First-principles data

1. SmBO3 (P-1): DFT-r2SCAN G 46.3 GPa, Young's modulus 118 GPa, negative ratio of transverse to axial strain 0.27, mass per unit volume 5.91 g/cm³, B 40.9 GPa, universal anisotropy index (5G_V/G_R + K_V/K_R − 6) 8.5
2. cubic Sr4P3 (No. 220): r2SCAN+rVV10 G 24.3 GPa, Young's modulus 61.8 GPa, negative ratio of transverse to axial strain 0.27, mass per unit volume 3.76 g/cm³, B 44.9 GPa, universal anisotropy index (5G_V/G_R + K_V/K_R − 6) 0.47
3. monoclinic C5H4BrClCuN (No. 14): r2SCAN+rVV10 G 5.4 GPa, Young's modulus 14.5 GPa, negative ratio of transverse to axial strain 0.34, mass per unit volume 2.57 g/cm³, B 14.8 GPa, universal anisotropy index (5G_V/G_R + K_V/K_R − 6) 1.4
4. tetragonal Ga4Rh5Ti (No. 123): DFT-r2SCAN G 84.2 GPa, Young's modulus 223 GPa, negative ratio of transverse to axial strain 0.32, mass per unit volume 10.1 g/cm³, B 211 GPa, universal anisotropy index (5G_V/G_R + K_V/K_R − 6) 0.11
5. ScFeB4 (Pbam): DFT-r2SCAN G 207 GPa, Young's modulus 483 GPa, negative ratio of transverse to axial strain 0.17, mass per unit volume 4.66 g/cm³, B 239 GPa, universal anisotropy index (5G_V/G_R + K_V/K_R − 6) 0.11
6. rhombohedral MgVC2O6 (No. 148): r2SCAN+U G 68.4 GPa, Young's modulus 173 GPa, negative ratio of transverse to axial strain 0.26, mass per unit volume 3.40 g/cm³, B 115 GPa, universal anisotropy index (5G_V/G_R + K_V/K_R − 6) 1.0
7. hexagonal CuPt2Mg3La3 (No. 189): DFT-r2SCAN G 26.1 GPa, Young's modulus 69.4 GPa, negative ratio of transverse to axial strain 0.33, mass per unit volume 7.37 g/cm³, B 66.9 GPa, universal anisotropy index (5G_V/G_R + K_V/K_R − 6) 0.27
8. monoclinic HgCu2GeTeSe3 (No. 8): r2SCAN+rVV10 G 23.1 GPa, Young's modulus 61.8 GPa, negative ratio of transverse to axial strain 0.34, mass per unit volume 6.58 g/cm³, B 63.0 GPa, universal anisotropy index (5G_V/G_R + K_V/K_R − 6) 0.96
9. cubic IrRuY2 (No. 225): DFT-r2SCAN G 59.1 GPa, Young's modulus 154 GPa, negative ratio of transverse to axial strain 0.30, mass per unit volume 9.94 g/cm³, B 132 GPa, universal anisotropy index (5G_V/G_R + K_V/K_R − 6) 0.06
10. tetragonal Au3IrHf2 (No. 99): DFT-r2SCAN G 44.7 GPa, Young's modulus 124 GPa, negative ratio of transverse to axial strain 0.39, mass per unit volume 17.6 g/cm³, B 184 GPa, universal anisotropy index (5G_V/G_R + K_V/K_R − 6) 16
11. orthorhombic NiY2B10 (No. 55): DFT-r2SCAN G 127 GPa, Young's modulus 312 GPa, negative ratio of transverse to axial strain 0.23, mass per unit volume 4.52 g/cm³, B 193 GPa, universal anisotropy index (5G_V/G_R + K_V/K_R − 6) 0.99
12. tetragonal Al2Y5Sb (No. 140): DFT-r2SCAN G 26.5 GPa, Young's modulus 69.0 GPa, negative ratio of transverse to axial strain 0.30, mass per unit volume 4.73 g/cm³, B 55.3 GPa, universal anisotropy index (5G_V/G_R + K_V/K_R − 6) 3.9